Computed values

[r²SCAN] iridarsenite (iridium diarsenide): computed band gap volume deformation potential = -1.27 eV, pressure coefficient of the energy gap (dE_g/dp) = 7.6 meV per GPa, computed direct-gap volume deformation potential aV = -3.74 eV
[r2SCAN+U] Cd7MgCu16O32 (space group I-4): computed band gap volume deformation potential = -0.58 eV, pressure coefficient of the energy gap (dE_g/dp) = 4.0 meV per GPa
[r²SCAN] pectolite (NaCa2Si3O9H): computed band gap volume deformation potential = -5.16 eV, pressure coefficient of the energy gap (dE_g/dp) = 56.7 meV per GPa, computed direct-gap volume deformation potential aV = -5.09 eV
[r²SCAN] magnesium metastannate (space group R3c): computed band gap volume deformation potential = -7.98 eV, pressure coefficient of the energy gap (dE_g/dp) = 45.5 meV per GPa, computed direct-gap volume deformation potential aV = -8.02 eV
[r2SCAN+U] manganese aluminum oxide spinel: computed band gap volume deformation potential = -4.20 eV, pressure coefficient of the energy gap (dE_g/dp) = 21.1 meV per GPa, computed direct-gap volume deformation potential aV = -4.20 eV, magnetic moment increase Δμ/μ under 1% tensile volumetric strain = 0.04 %